We ran r2SCAN+rVV10 on SiH2I2/Si(110):H, with each top-layer Si bonded to a single H (intact molecule, surface coverage 0.80 nm^-2) and found that its net charge of the adsorbed species by Bader partitioning is 0.02 e and its ΔE_vac on adsorption is -0.04 eV.
When SiCl3 adsorbed on Rh(100) is calculated with rev-vdW-DF2 (remark: some starts fell apart, so it may be short-lived), the net charge of the adsorbed species by Bader analysis is 0.05 e, the Δφ on adsorption at 1.16 nm² per adsorbate is -0.05 eV and the maximum harmonic vibrational wavenumber of the adsorbate is 517 1/cm.
When BHOC(CH3)(CHC(CH3)(O)) adsorbed on the Pt (111) facet is calculated with rev-vdW-DF2, the net charge of the adsorbed species by Bader analysis is 0.20 e, the Δφ on adsorption at 1.29 nm² per adsorbate is -0.88 eV and the maximum harmonic vibrational wavenumber of the adsorbate is 3061 1/cm.
When SiH2(NEt2)2 adsorbed on bare Pd(111) (intact molecule, surface coverage 0.61 nm^-2) is calculated with r2SCAN+rVV10 (remark: at best metastable, as a reacted form is lower in r2SCAN+rVV10), the net charge of the adsorbed species by Bader partitioning is 0.17 e and the ΔΦ_ads is -0.75 eV.
When H2 adsorbed on Ru(0001) precovered with 2.5 (MeCp) per nm² (1.59 nm² cell) is calculated with rev-vdW-DF2 (remark: an adsorbed state may be short-lived), the net charge of the adsorbed species by Bader analysis is -0.11 e, the work-function difference between the surface with and without the adsorbate is -0.05 eV and the maximum harmonic vibrational wavenumber of the adsorbate is 2013 1/cm.
We ran rev-vdW-DF2 on Ru(CH3C(O)CHC(CH2)O) adsorbed on Al/Ru-terminated RuAl(110) and found that its net charge of the adsorbed species by Bader analysis is -1.61 e, its Δφ on adsorption at 1.01 nm² per adsorbate is -0.56 eV and its maximum harmonic vibrational wavenumber of the adsorbate is 3032 1/cm.
We ran rev-vdW-DF2 on CoCp(CO)2 adsorbed on Co/Si-terminated CoSi(100) precovered with 6.4 Cl per nm² (1.56 nm² cell) (remark: the surface itself rearranges; the layer rearranges into a higher form than its reference, and a lower one may exist) and found that its net charge of the adsorbed species by Bader analysis is 0.06 e, its work-function difference between the surface with and without the adsorbate is -0.93 eV and its maximum harmonic vibrational wavenumber of the adsorbate is 3161 1/cm.
When ZrCpCl2 adsorbed on Al-terminated D023-ZrAl3(110) is calculated with rev-vdW-DF2, the net charge of the adsorbed species by Bader analysis is -0.55 e, the Δφ on adsorption at 1.47 nm² per adsorbate is -0.14 eV and the maximum harmonic vibrational wavenumber of the adsorbate is 3162 1/cm.